Calculated properties

hydroxylated α-cristobalite SiO$_{2}$(101) (single silanols, 4.9 OH/nm²), band of the O-H stretch of OH bonded to Si (2 modes per cell) at the reacting site after the step Hf-O-H* + HfCl4 → Hf-O-HfCl3* + HCl (earlier: HfCl4 binds at O-H and loses Cl as HCl, then H2O replaces the grafted group's Cl with OH, releasing HCl (three times)), cell area 1.6 nm² | rev-vdW-DF2 (remark: the product may have lower forms) | average bond length for the stretching mode: 0.974 angstrom